## clean (110)-oriented NiAl surface, Cl atom (bonded to Ti, and to Al of the surface; one of 4 alike) of intact adsorbed TiCl4, coverage 1.08 per nm²
r²SCAN on r²SCAN+rVV10 geometries results
Q_Bader of Cl (ground state): -0.72 e
atoms-in-molecules (AIM) charge on Cl with the core vacancy present and its charge counted: -0.09 e
screening electrons gained by the adsorbate with the core hole (Bader count, which overstates charge transfer): 0.55

## an isolated pair of neutral Sc and Nb atoms, lowest electronic state found, relative to the separate atoms
scalar-relativistic PBE0 results
remark: not checked against measurements
interaction energy at a separation of 0.25 Å: 9063.5 eV
interaction energy at a separation of 0.3 Å: 6004.5 eV
interaction energy at a separation of 0.35 Å: 4116.0 eV
interaction energy at a separation of 0.4 Å: 2839.4 eV
interaction energy at a separation of 0.45 Å: 2031.2 eV
interaction energy at a separation of 0.5 Å: 1497.1 eV

## electron-impact cracking of GeCl2(NH3) gas to GeCl2⁺ + NH3 + 2e⁻
r²SCAN-D4//ωB97X-D3(BJ) results
remark: not checked against measurements
thermochemical onset at 0 K: 10.88 eV

## amorphous SiOCN with 11 at.% H (Si40O40N18C10H14 model), one NH3 molecule, at one cell's lowest site, centred 2.4 Å from the nearest atom of the undisturbed glass, closest contact H to O 2.04 Å
r²SCAN+rVV10 results
remark: not checked against measurements; the glass is a bond-switching model
incorporation energy relative to the isolated gas species (negative if bound): -0.80 eV
zero-point energy correction to the solution energy: 0.15 eV

## free pair of neutral palladium and gold atoms, lowest electronic state found, classical scattering by the repulsive part of the potential, Pd striking Au at rest, by laboratory energy
scalar-relativistic r²SCAN results
remark: not checked against measurements
nuclear stopping cross-section S_n(E) at E = 154 eV: 381 eV Å²
nuclear stopping cross-section S_n(E) at E = 462 eV: 750 eV Å²
nuclear stopping cross-section S_n(E) at E = 1540 eV: 1460 eV Å²
nuclear stopping cross-section S_n(E) at E = 4621 eV: 2480 eV Å²

## ordered Hf0.5Zr0.5O2 in P-1, triclinic, Ta replacing Hf, an ordered alloy
r²SCAN results
remark: the spin is unsure
unpaired-spin count for q = +1: 0.0
unpaired-spin count for q = 0: 1
unpaired-spin count for q = -1: 2
μ_Ta in the PAW sphere at defect charge state q = 0: 0.59 μB
μ_Ta in the PAW sphere at defect charge state q = -1: 1.02 μB

## gas-phase metathesis of TiI4 with SiH3N(CH3)2 to form Ti(N(CH3)2)I3 and SiH3I
r²SCAN-D4//ωB97X-D3(BJ) results
remark: not checked against measurements
activation enthalpy ΔH‡ at 298 K for the singlet pathway from isolated reactants: 64.3 kJ/mol

## monoclinic HfO2 in P21/c, Ti on Hf's site, charge +1, spin 1/2, about C1 symmetry, nucleus: Hf with 7 O at 2.03 to 2.23 Å, 2.23 Å from the atom with the most spin
DD-PBE0 on HSE06 geometries results
remark: hardly checked against measurements for such a metal; the isotropic part lacks core polarization
Hf-177 isotropic HFCC: -13.7 MHz
b(¹⁷⁷Hf) in A∥ = a + 2b: -0.63 MHz

## Si(100) 2×1 with both atoms of every dimer bearing one Cl, etch step (*Si)2(*SiCl)SiCl → the surface without it + SiCl2(g) (SiCl2 leaving, with its neighbour's Cl), 1.18 nm² cell
r²SCAN+rVV10 results
silicon-chlorine distance in the transition-state geometry, for the bond that forms: 2.08 Å
interatomic Si-Cl distance in the activated complex (bond cleaved by the reaction): 3.44 Å
Si-Si distance at the transition state (a bond that the reaction breaks, shortest of 3): 3.01 Å
Si-Si distance at the transition state (a bond that the reaction breaks, longest of 3): 4.29 Å
minimum possible magnitude of the TS imaginary frequency: 25 cm-1

## perovskite (SrTiO3)_8 cell with 1 O missing and Sr occupying 1 of the Ti positions, lowest arrangement found, stress-free, space group P1, pseudocubic axes a ≤ b ≤ c, single domain at 0 K and fixed strain
PBEsol results
remark: the same calculation in r2SCAN+rVV10 missed its lab check; the cell is polar, so this may be a frozen ferroelectric's response; omits the quantum motion that keeps real SrTiO3 non-polar
lowest principal static dielectric constant: 33.1
middle principal value of the diagonalised static permittivity tensor: 45.9
largest eigenvalue of the static dielectric tensor: 56.2

## an isolated pair of neutral H and Ta atoms, lowest electronic state found, relative to the separate atoms
scalar-relativistic LDA results
remark: not checked against measurements
interaction energy at a separation of 0.07 Å: 7999.2 eV
interaction energy at a separation of 0.1 Å: 4560.5 eV
interaction energy at a separation of 0.125 Å: 3128.1 eV
interaction energy at a separation of 0.15 Å: 2247.3 eV
interaction energy at a separation of 0.2 Å: 1254.5 eV
interaction energy at a separation of 0.25 Å: 759.0 eV

## H adatom on Ru(0001) already carrying 7.9 O atoms/nm², 1.02 nm² cell
RPBE//rev-vdW-DF2 results
remark: the same calculation in rev-vdW-DF2 missed its lab check on clean surfaces
ΔE_f (vs. H2(g)): -0.09 eV
change in adsorption energy relative to the clean surface (positive = weaker binding): 0.39 eV